Within a collision-limit estimate on PBE0-D3(BJ), the gas-phase reaction HfH(OMe)3 → Hf(OMe)3 + H (remark: not checked against measurements) is found to have a maximum possible log10 k∞ at 200 °C, k∞ in s⁻¹ of -18.0, a maximum possible log10 k∞ at 300 °C, k∞ in s⁻¹ of -11.8 and a maximum possible log10 k∞ at 400 °C, k∞ in s⁻¹ of -7.5. the gas-phase reaction SnCl(NMe2)3 → SnCl(NMe2)2 + NMe2 was studied in a collision-limit estimate on CCSD(T)//PBE0-D3(BJ) (remark: not checked against measurements; the program warned about an electronic state), where its maximum possible log10 k∞ at 200 °C, k∞ in s⁻¹ equals -5.6, its maximum possible log10 k∞ at 300 °C, k∞ in s⁻¹ equals -1.0 and its maximum possible log10 k∞ at 400 °C, k∞ in s⁻¹ equals 2.3. the gas-phase reaction Ni(OAc)2 → Ni(OAc) + OAc was studied in a collision-limit estimate on ωB97M(2)//PBE0-D3(BJ) (remark: not checked against measurements; a ground state's spin is unsure), where its maximum possible log10 k∞ at 200 °C, k∞ in s⁻¹ equals -24.0, its maximum possible log10 k∞ at 300 °C, k∞ in s⁻¹ equals -16.5 and its maximum possible log10 k∞ at 400 °C, k∞ in s⁻¹ equals -11.2. the gas-phase reaction LaCp2(OtBu) → LaCp2 + OtBu was studied in a collision-limit estimate on PBE0-D3(BJ) (remark: not checked against measurements), where its maximum possible log10 k∞ at 200 °C, k∞ in s⁻¹ equals -31.3, its maximum possible log10 k∞ at 300 °C, k∞ in s⁻¹ equals -22.4 and its maximum possible log10 k∞ at 400 °C, k∞ in s⁻¹ equals -16.2.